Computed values

r2SCAN+rVV10 run on Si3N4 (amorphous, surface NH2: 4.3 nm⁻², surface NH: 4.3 nm⁻²), etch step (*N)2(*NH)SiF + HF(g) + H2O(g) → (*N)2SiF2 + *NH2 + H2O(g) (HF breaking the Si-N back bond (to *NH), with H2O as the proton's relay), at the Si that starts bonded to F at 1.61, N at 1.70, N at 1.78 and N at 1.82 Å, whose 1.70 Å bond breaks, 1.16 nm² cell (remark: its edge-sharing tetrahedra may be unusually reactive; one patch of a glass that a learned potential made; one site of one small amorphous model; the surface is metastable, as it has a lower form) finished: length of the newly formed Si–F bond in the product = 1.64 Å, length of the newly formed N–H bond in the product = 1.00 Å
r2SCAN+rVV10 run on amorphous Si2N2O with NH2, OH and NH surface densities of 1.7, 3.4 and 3.4 nm⁻², respectively, etch step (*NH)2(*O)Si(OH) + HF(g) + HF(g) → (*NH)2SiF(OH) + *OH + HF(g) (HF breaking the Si-O back bond, with a second HF as the proton's relay), at the Si that starts bonded to O at 1.62, O at 1.66, N at 1.70 and N at 1.73 Å, whose 1.66 Å bond breaks, 1.18 nm² cell (remark: its edge-sharing tetrahedra may be unusually reactive; one patch of a glass that a learned potential made; one site of one small amorphous model; the surface is metastable, as it has a lower form) finished: length of the newly formed Si–F bond in the product = 1.60 Å, length of the newly formed O–H bond in the product = 0.97 Å
r2SCAN+rVV10 run on H/Si(111) at a coverage of one H on every top-layer Si atom, etch step (*Si)3Si(CH3) + HF(g) → (*Si)2SiF(CH3) + *SiH (HF breaking the Si-Si back bond), 1.15 nm² cell finished: length of the newly formed Si–F bond in the product = 1.63 Å, length of the newly formed Si–H bond in the product = 1.49 Å